According to DFT-r2SCAN, As3AlN3Sb (space group Cm) has a mean distance from the As site to its 3 nearest neighbours of 2.259 Å. According to r2SCAN+D3(BJ), AsSI (space group C2/m) has a mean distance from the As site to its 3 nearest neighbours of 2.454 Å.